DFT results

compound, symmetry, system, functional, remark, top zone-centre optical mode [cm-1]
Ga3Y6Mg2Si, "I4mm, tetragonal", "-2.4% (001) biaxial strain, out-of-plane dimension fixed", DFT (r2SCAN), without LO-TO splitting, 255
AuRb2Cs3Sb2, "R-3m, rhombohedral", -, DFT (r2SCAN), without LO-TO splitting, 161
TaLaCa2O6, "C2/m, monoclinic", -, r2SCAN+D3(BJ)-ATM, without LO-TO splitting, 780
CaGa2SiN4, I-42m, -, DFT (r2SCAN), without LO-TO splitting, 833